Calculations on the (107) surface of Fe6CoPt2 (space group I4/mmm) with r²SCAN yield a work function of 4.60 eV.
Calculations on trigonal MnScCr2Te6 (space group P-31m) with r²SCANh yield a volume of 26.9 Å³ per atom.